CsBe2PH2 (Cmcm)
functional: r2SCAN
nearest neighbours (Be–H): 1.52 Å
nearest neighbours (Be–P): 2.17 Å
nearest neighbours (Cs–H): 3.26 Å